{"formula": "YPt3Ga3", "sg": "R-3", "case": "Gd at the Y position (GdY), 1 of 4 replaced", "xc": "DFT (PBEsol)", "lattice parameter a [Å]": 6.791, "lattice constant c [Å]": 18.12, "⟨d⟩ from the doped site to its 12 NNs [Å]": 2.995, "change in cell volume per atom [%]": 0.295}
{"formula": "MgCd3Te4", "sg": "Cm", "case": "(010) surface, 11.5 Å film", "xc": "DFT (r2SCAN)", "surface energy per unit area [J/m^2]": 0.26}